Calculated properties

crystal & space group & case & functional & result \\
\hline
L10 NiPd & P4/mmm & 1 + 1 superlattice & MEAM (force field) & bulk modulus 188 GPa \\
CeLaSSeTa2 & P4mm, tetragonal & 1 + 1 superlattice & SevenNet-l3i5 (machine-learned potential) & single-crystal elastic constant C11 103.2 GPa; single-crystal elastic constant C12 87.43 GPa; single-crystal elastic constant C13 43.76 GPa; single-crystal elastic constant C33 96.84 GPa; single-crystal elastic constant C44 -28.42 GPa; maximum phonon frequency at Γ (simulation cell) 230.3 cm^-1 \\
Ru2ZnSn & P4/mmm & - & PET-OMat-S (machine-learned potential) & formation energy 0.03 eV atom⁻¹ \\
ordered Cd0.25Hg0.25Zn0.5S0.5Se0.5 & P3m1, trigonal & 1 + 1 superlattice & PET-OMAD-S (machine-learned potential) & volume 23.6 Å³/atom \\